Pt2RhSn3Y3 [P-62m] by r²SCAN => average volume per atom 21 Å^3/atom